Simulation summary

| compound | space group | functional | remark | heat of formation [eV atom⁻¹] |
|---|---|---|---|---|
| NiFe | R-3m | DFT-LDA | - | 0.01 |
| NaLiTaNbO₆ | R3, no. 146 | DFT (PBE) | doubtful: it includes the strain energy of another functional's geometry | -2.61 |